{"formula": "TiTa3Ni12", "sg": "P4/mmm", "xc": "DFT-r2SCAN", "average energy of a set of vacancies [eV]": 1.83}
{"formula": "CsMo14Bi4", "sg": "P4/mmm", "xc": "DFT-r2SCAN", "average volume per atom [Å³/atom]": 21.3}